Computed values

formula  symmetry  system  method  remark  out-of-plane displacement Δz from the bulk site (positive outward) [angstrom]  in-plane displacement from the bulk position [angstrom]  Bader charge [e]  closest Ni–Ni separation [angstrom]  local magnetic moment [μB]
trinickel silicide  Pm-3m  (1 1 1) slab, L1₂ structure, 16.0-Å-thick slab relaxed in the 1×1 cell, cleavage between layers separated by 2.00 Å, mixed Ni/Si outer layers on both sides, the Ni atom lying 2.00 Å below the outermost atom  r2SCAN  r2SCAN probably overstates the clean faces' magnetism  -0.01  0.00  -0.15  2.44  0.17